Calculated properties

Compound & System & Functional & Result \\
\hline
gaseous ReCp(vtms)(CO)2 & vtms: vinyltrimethylsilane & PBE0-D3(BJ) & permanent electric dipole moment 3.97 D; HOMO level -6.16 eV; calculated H-L gap 5.61 eV; zero-point energy (ZPE) 679.0 kJ mol⁻¹; S°(298 K) 593 J/(mol K); strongest infrared absorption peak, harmonic wavenumber 2017 cm⁻¹ \\
gaseous AlC9H14NO, the monomer of Al2(C7H8NO)2(Me)4 (C7H8NO has SMILES CC([O-])c1ccccn1) & from the crystal with space group P2/c, 2 formula units per primitive cell, hypothetical packing copied from the Ga analogue & rev-vdW-DF2 & permanent electric dipole moment (μ) 6.49 D \\
an isolated pair of neutral P and Mo atoms & lowest electronic state found, positive if the Mo end is positive & scalar-relativistic r2SCAN & dipole moment at a separation of 0.2 Å 1.48 D; dipole moment at a separation of 0.25 Å 0.49 D; dipole moment at a separation of 0.3 Å -0.40 D; dipole moment at a separation of 0.35 Å -1.11 D; dipole moment at a separation of 0.4 Å -0.38 D; dipole moment at a separation of 0.45 Å -0.24 D \\
gaseous MoO2(NEt2)2 & - & PBE0-D3(BJ) & permanent electric dipole moment 4.80 D; HOMO level -6.39 eV; calculated H-L gap 5.03 eV; zero-point energy (ZPE) 747.3 kJ mol⁻¹; S°(298 K) 564 J/(mol K); strongest infrared absorption peak, harmonic wavenumber 989 cm⁻¹ \\